Ac2Br2SSe [No. 115] by PET-OMat-S (machine-learned potential) → mixing energy relative to AcSBr and AcSeBr in the P4/nmm structure 11.50 meV atom⁻¹